Simulation summary

formula & space group & system & functional & remark & vertical emission energy for radiative electron capture at charge state +2 [eV] & E$_{opt}$ (vertical), hole photoionization to the valence band from charge +2 [eV] \\
\hline
alpha-Al2O3 & R-3c & La on Al's site, net spin 2 μB at charge +2 and 1 μB at charge +1 & HISS & such values missed their lab check & 6.67 & 2.77 \\